Simulation summary

* Co7Pt in Immm: GGA-PBEsol calculated band-gap energy 0.00 eV